First-principles data

crystal & symmetry & theory & electronic DOS in a window of about ±0.4 eV centered on the Fermi energy [states/eV per atom] \\
\hline
CaCu2O3 & Pmmn, No. 59 & hybrid DFT (HSE06) & 0.185 \\
Zr2CoNi & P21/m, No. 11 & LAK & 0.767 \\